Simulation summary

We ran PET-MAD-S 1.6 (machine-learned potential) on Hf₂MoPt [P4/mmm, no. 123] (remark: without LO-TO splitting) and found that its highest zone-center phonon frequency is 201 cm⁻¹.
We ran DFT-PBEsol on Ba₄Si₂SeS₇ [P1, no. 1] and found that its transverse speed of sound in a polycrystal is 2.069 km/s and its elastic Debye temperature is 230.3 K.
When In₂GaAlP₃Sb [Cm, no. 8] (-1% isotropic strain within the (001) plane) is calculated with PET-OMAD-S (machine-learned potential), the energy relative to the unstrained cell is 1.410 meV/atom and the mean in-plane stress, positive in tension is -0.910 GPa.
We ran PET-MAD-S 1.6 (machine-learned potential) on SrBi₂O₆ [P3̄1m, no. 162] (+4.5% biaxial (101̄0) strain at constant perpendicular cell length) and found that its energy relative to the unstrained cell is 32.95 meV/atom and its mean in-plane stress, positive in tension is 6.318 GPa.
When ZrSiC₂ [P3m1, no. 156] is calculated with PET-OMAD-S (machine-learned potential) (remark: without LO-TO splitting), the highest zone-center phonon frequency is 762 cm⁻¹.
We ran SevenNet-l3i5 (machine-learned potential) on Ba3Sc4O9 [R-3m] and found that its shear modulus (Hill average) is 60.15 GPa, its Young's modulus (Hill average) is 154.3 GPa, its Poisson's ratio (Hill average) is 0.283, its longitudinal speed of sound in a polycrystal is 6.210 km/s, its transverse speed of sound in a polycrystal is 3.419 km/s and its elastic Debye temperature is 461.7 K.
When Cd3Zn2Te5 [I-4m2] is calculated with TASK, the mean electron effective mass is 0.14 electron masses.
When Nb₂PdSi₂ [Immm, no. 71] (-0.75% strain applied along the [100] axis) is calculated with r2SCAN-L, the density of states within about 0.2 eV of the Fermi level is 0.341 states/eV per atom, the energy relative to the unstrained cell is 0.606 meV/atom and the uniaxial stress, positive in tension is -1.591 GPa.